DFT results

| Crystal | Symmetry | System | Functional | Remark | Result |
|---|---|---|---|---|---|
| Sn2Ti | P6_222 | (11-21) face | DFT (r2SCAN) | - | work function 4.18 eV |
| V2CdMg3F12 | Cmm2 | (201) face | r2SCAN+U | may be polar | surface energy σ 0.75 J/m^2 |